First-principles data

| Crystal | Symmetry | Theory | Result |
|---|---|---|---|
| triclinic CdSnGeAsP | P1, #1 | HSEsol | computed bandgap energy 0.64 eV |
| tetragonal Ba₃Mo₂O₇ | I4/mmm, #139 | HSEsol | computed smallest direct gap 1.29 eV; computed band gap including spin-orbit coupling 1.21 eV; density 6.91 g/cm^3; E_compound − E_competing phases -13 meV/atom |
| tetragonal CZTS | I-4, #82 | strained cells' stresses (r2SCAN) | longitudinal (P-wave) modulus fed into AMSET 120 GPa |
| orthorhombic Ca₃Mn₂O₇ | Cmc2₁, #36 | Boltzmann equation in r2SCAN+U | proportion of κ_lat due to intermode phonon tunnelling at 300 K (Boltzmann transport, r²SCAN+U) 15.86 %; average frequency-normalised phonon broadening at 300 K from r2SCAN+U Boltzmann transport calculations 2.32 % |